Task: estimate the r2SCAN meta-GGA result for tetragonal TiTaIn<sub>2</sub> in P4/mmm, tetragonal.
Answer: volume-normalised absorption cross-section of a small spherical particle in water over 400–700 nm 14 μm²/μm³ and volume-normalised absorption cross-section of a small spherical particle in water over 700–1350 nm 6.1 μm²/μm³

Q: What does r2SCAN meta-GGA give for orthorhombic Y<sub>6</sub>Zn<sub>5</sub>Sn in Cmmm, orthorhombic?
A: The volume-normalised absorption cross-section of a small spherical particle in water over 400–700 nm is 15 μm²/μm³ and the volume-normalised absorption cross-section of a small spherical particle in water over 700–1350 nm is 4.4 μm²/μm³.